| compound | symmetry | system | measured | method | remark | result |
|---|---|---|---|---|---|---|
| intermetallic Zr2Cd | I4/mmm, no. 139 | - | - | LDA | - | density of states N(E) averaged over approximately EF ± 0.2 eV 0.783 states/eV per atom; mean carrier speed at the Fermi energy 3.607 10⁵ m/s |
| Pt3Ni3Ge2Si | Pm, no. 6 | - | - | LDA | - | density of states N(E) averaged over approximately EF ± 0.2 eV 0.259 states/eV per atom |
| intermetallic Ta3NbRu4 | Pmmm, no. 47 | under 1.5 GPa | - | BLYP | - | density of states N(E) averaged over approximately EF ± 0.2 eV 0.893 states/eV per atom |
| NaCl-type LaAs | - | - | - | PBE+SOC | doubtful | density of states N(E) averaged over approximately EF ± 0.2 eV 0.096 states/eV per atom |
| In4P2NSb | R3m, no. 160 | - | - | r2SCAN | - | density of states N(E) averaged over approximately EF ± 0.2 eV 0.088 states/eV per atom |
| ZrSeTe | - | 2D form, in-plane uniaxial ε = +1.6%, ⊥ shortest lattice translation, other dimensions kept constant | - | PBEsol | - | density of states N(E) averaged over approximately EF ± 0.2 eV 0.249 states/eV per atom; elastic strain energy 0.892 meV per atom; in-plane uniaxial stress (+ tensile, − compressive) 0.679 N/m |
| FeF2 (iron fluoride) | P4_2/mnm, no. 136 | - | ordered moment 4 μB (for Fe, 23 K) | LDA (VWN) | - | density of states N(E) averaged over approximately EF ± 0.2 eV 0.594 states/eV per atom; spin polarization near EF -100 %; largest single-site spin moment (m_max) 3.548 Bohr magnetons |
| AgHP2O6 | R32, no. 155 | - | - | LAK | doubtful | density of states N(E) averaged over approximately EF ± 0.2 eV 0.084 states/eV per atom |